At the r2SCAN+rVV10 level, the reaction Sn(NMe3)2* + 4 F* → Sn vacancy + SnF4(NMe3)2(g) at a top Sn atom (originally bonded to 6 F) on SnF4(001) facet (1.65 nm² surface cell) (remark: not checked against measurements; a state may be metastable) shows a ΔE_des of the etch product of 2.84 eV.
At the ωB97M-V//r2SCAN+rVV10 level, the reaction Zr(HCOO)4* → Zr(HCOO)4(g) at the added Zr atom (originally bonded to 6 F) on β-ZrF4(100) with one extra ZrF4 unit (1.54 nm² surface cell) (remark: not checked against measurements) shows a ΔE_des of the etch product of 3.78 eV.
According to RPBE//r2SCAN+rVV10, the reaction Al(CH3COO)3* → Al vacancy + Al(CH3COO)3(g) at a top Al atom (originally bonded to 6 F) on (01-12) surface of α-AlF3 at its hexacoordinate site (1.92 nm² surface cell) (remark: not checked against measurements; a state may be metastable) has a ΔE_des of the etch product of 2.54 eV.
At the rev-vdW-DF2//r2SCAN+rVV10 level, the reaction Zr(OiPr)3* + F* → Zr vacancy + ZrF(OiPr)3(g) at a top Zr atom (originally bonded to 6 F; already out on the surface, 6.4 Å from its lattice site) on fluorine-terminated m-ZrO2(-111) with a F surface density of 18.0 nm⁻² (reconstructed surface, 1.33 nm² cell) (remark: not checked against measurements; includes a rearrangement of the surface; the surface has many rebuilt forms, and lower ones may exist; the surface is metastable, as it has a lower form) shows a ΔE_des of the etch product of 3.04 eV.